Simulation summary

Calculations on Ni migration by the vacancy mechanism in wurtzite ZnO (P63mc) (path: the lowest for long-range travel within one plane, on Zn's site, paired with a vacancy of Zn, charge -2) with GGA-PBEsol (remark: a rival form or path lies close; the supercell may bias an open shell's anisotropy; not checked against measurements) yield a ∂E_m/∂ε_biax in the (001) plane, tensile strain positive of 78 meV/%, a min. dE_m/dε over orientations (uniaxial stress ∥ [100], tensile ε > 0) of -8 meV/% and a maximum strain derivative of the migration barrier over orientations, uniaxial stress along [100] (tensile strain positive) of 71 meV/%.

With HSE, we obtain for interstitial Cu diffusion in hafnon (hafnium silicate) (path: the lowest for long-range travel along one line, charge +2) (remark: the supercell may bias an open shell's anisotropy; not checked against measurements) a ∂E_m/∂ε_biax in the (001) plane, tensile strain positive of -31 meV/% and a strain sensitivity of the diffusion (migration) barrier, ∂E_m/∂ε, uniaxial stress along [100], tension positive of -15 meV/%.

Calculations on vacancy-assisted diffusion of substitutional Al on Si sites in 4H-silicon carbide (path: the lowest for long-range travel within one plane, charge -1) with r²SCAN (remark: a rival form or path lies close; the pair may not be bound; the supercell may bias an open shell's anisotropy; not checked against measurements) yield a ∂E_m/∂ε_biax in the (001) plane, tensile strain positive of -314 meV/%, a min. dE_m/dε over orientations (uniaxial stress ∥ [100], tensile ε > 0) of -186 meV/% and a maximum strain derivative of the migration barrier over orientations, uniaxial stress along [100] (tensile strain positive) of -26 meV/%.

Calculations on interstitial Fe diffusion in polar orthorhombic hafnia (Pca21) (path: the lowest for long-range travel along one line, charge +3) with GGA-PBEsol (remark: a change of spin could lower the barrier; a rival form or path lies close; the supercell may bias an open shell's anisotropy; not checked against measurements) yield a ∂E_m/∂ε_biax in the (001) plane, tensile strain positive of 73 meV/% and a strain sensitivity of the diffusion (migration) barrier, ∂E_m/∂ε, uniaxial stress along [100], tension positive of 57 meV/%.